First-principles data

PBEsol run on ordered InAl0.5Ga0.5S3 [P1] finished: ΔH_mix relative to InGaS3 (Cc) and InAlS3 (Cc) = 0.445 meV atom⁻¹